Task: estimate the r2SCAN result for nitrogen-deficient layered hexagonal AlN (no buckling allowed) with Mg at a cation fraction of 18.8% compensated by vacancies at 6.25% of the nitrogen positions (σ = 0, single SQS configuration, Al39Mg9N45) (remark: not checked against measurements).
Answer: energy relative to the wurtzite phase 89.8 meV per formula unit

Q: What does DD-r2SCAN give for Fe incorporated on the Ga sublattice paired with a H interstitial in β-gallium oxide (gallium site having 6 oxygen neighbours, mean distance 2.00 Å, excess of spin-up over spin-down worth 5 μB at charge +1 and 4 μB at charge 0, charge +1 relaxed to a metastable form) (remark: such values missed their lab check)?
A: The vertical photoluminescence energy for electron capture at charge +1 is 0.64 eV and the E_abs for electron photoemission to the conduction band from q = 0 (vertical) is 2.76 eV.